First-principles data

crystal & space group & theory & remark & bulk over shear modulus & longitudinal sound speed [km/s] & transverse sound speed [km/s] & mean sound speed [km/s] & Debye temperature [K] & minimum lattice thermal conductivity [W/(m K)] \\
\hline
BaFe$_2$P$_2$ & I4/mmm & r2SCAN & metallic, and in good metals electrons carry most of the heat & 1.37 & 4.82 & 2.93 & 3.24 & 360 & 0.83 \\